formula & system & method & remark & ZPE-uncorrected overall barrier [eV] \\
\hline
S penetration into MnP-type RhSi through its Si-terminated (011) surface & b < a < c, S coverage 1.3 nm⁻², from the lowest-energy adsorption site to the lowest-energy site at depth ≤ 2.15 Å & BEEF-vdW on rescaled rev-vdW-DF2 geometries & not checked against measurements; the saddle leads to a state with a displaced host atom & 3.94 \\